ZrCl4 adsorbed on an amorphous SiO2 surface carrying 4.1 F per nm², molecular adsorption, coverage 0.69 nm⁻²
functional: rev-vdW-DF2//r2SCAN+rVV10
remark: not checked against measurements; one small patch, and a learned potential made the glass; the surface is metastable, as it has a lower form
Ead (negative values indicate attraction to the surface): -0.47 eV

benzotriazole adsorbed on amorphous Al2O3 with 7.2 OH per nm², molecular adsorption, coverage 0.90 nm⁻²
functional: HSE06-D3//r2SCAN+rVV10
remark: not checked against measurements; one small patch, and a learned potential made the glass; the surface is metastable, as it has a lower form
Ead (negative values indicate attraction to the surface): -1.48 eV